Calculated properties

Ba$_2$Nb$_5$O$_9$ (001) (P4/mmm)/Cu$_3$NbSe$_4$ (100) (P$\bar{4}$3m); r²SCAN+rVV10 with HSE06 band edges (remark: this method failed a lab check: a barrier's change between two metals on one substrate); n-type barrier height 0.30 eV; p-type barrier height 1.85 eV
PrMg (100) (Pm$\bar{3}$m)/Cu$_2$S (101) (P4$_3$2$_1$2) junction; r²SCAN+rVV10; shortest interatomic distance across the interface 2.57 angstrom; interface dipole potential step ΔV -2.08 eV
P6/mmm YB2(11-20) on P3121 Se(10-10); r²SCAN+rVV10 with HSE06 band edges (remark: this method failed a lab check: a barrier's change between two metals on one substrate); n-type barrier height 0.89 eV; p-type barrier height 0.69 eV
MgCu$_2$ (110) (Fd$\bar{3}$m)/SrCN$_2$ (01$\bar{1}$2) (R$\bar{3}$m) junction; r²SCAN+rVV10; shortest interatomic distance across the interface 2.02 angstrom; interface dipole potential step ΔV 1.81 eV
In$_{0.4375}$Al$_{0.5}$Ga$_{0.0625}$Sb–In$_{0.125}$Ga$_{0.875}$As$_{0.25}$Sb$_{0.75}$ heterointerface on Al$_{0.6875}$Ga$_{0.3125}$Sb(001); HSE06+SOC; conduction band lineup (In$_{0.125}$Ga$_{0.875}$As$_{0.25}$Sb$_{0.75}$ measured from In$_{0.4375}$Al$_{0.5}$Ga$_{0.0625}$Sb) -0.777 eV; valence band lineup (In$_{0.4375}$Al$_{0.5}$Ga$_{0.0625}$Sb measured from In$_{0.125}$Ga$_{0.875}$As$_{0.25}$Sb$_{0.75}$) -0.078 eV; calculated energy gap of In$_{0.4375}$Al$_{0.5}$Ga$_{0.0625}$Sb 1.082 eV; calculated energy gap of In$_{0.125}$Ga$_{0.875}$As$_{0.25}$Sb$_{0.75}$ 0.227 eV
Pt$_2$Ge/InGaP$_2$ (001); r²SCAN with HSE06 band edges (remark: this method failed a lab check: a barrier's change between two contacts on one III–V crystal; this method failed a lab check: a barrier's change between two nitrides or other such compounds on Si or Ge); n-type barrier height 1.09 eV; p-type barrier height 0.64 eV
NdN (100) (Fm$\bar{3}$m)/SrSe (100) (Fm$\bar{3}$m) junction; r²SCAN+rVV10; work of separation 0.51 J/m2; shortest interatomic distance across the interface 2.98 angstrom; interface dipole potential step ΔV -0.02 eV
CuAu (101) on top of HfGeO$_4$ (001); r²SCAN+rVV10; interfacial spacing d 2.16 angstrom
Nb$_6$C$_5$/InGaP$_2$ (110); r2SCAN; specific interfacial energy 0.93 J/m2
Pd (110) (Fm$\bar{3}$m)/YScO$_3$ (100) (Pnma) junction; r²SCAN+rVV10 (remark: this method failed a lab check: work of separation); work of separation 1.70 J/m2
BeTe (110) (F$\bar{4}$3m)/ZnGeAs$_2$ (110) (I$\bar{4}$2d) heterointerface; r²SCAN+rVV10 with dielectric-dependent hybrid r²SCAN band edges (remark: not checked against measurements); valence band lineup (BeTe measured from ZnGeAs$_2$) -0.50 eV; conduction band lineup (BeTe measured from ZnGeAs$_2$) 1.25 eV
PdHg (101) (P4/mmm)/NbB (010) (Cmcm) junction; r²SCAN+rVV10; work of separation 3.43 J/m2; shortest interatomic distance across the interface 2.47 angstrom; ΔΦ (PdHg relative to NbB) 0.62 eV
PtSb (10$\bar{1}$0) (P6$_3$/mmc)/CdP$_2$ (100) (Pna2$_1$) junction; r²SCAN+rVV10 (remark: this method failed a lab check: work of separation); work of separation 0.85 J/m2
a-Al$_2$O$_3$ with a crystalline Ti$_3$ZrN$_4$ overlayer, with 4.5 O/nm² at the interface; r²SCAN with HSE06 band edges (remark: a learned potential made the glass; doubtful); p-type barrier height 3.334 eV
ZrIr$_3$ (111) (Pm$\bar{3}$m)/BiNbO$_4$ (010) (Pnna) junction; r²SCAN+rVV10 (remark: this method failed a lab check: work of separation); work of separation 1.49 J/m2
amorphous La0.8Ta0.2O1.7 on 4H-SiC; dielectric-dependent PBE0 (remark: a learned potential made the glass); calculated energy gap of the insulator 5.485 eV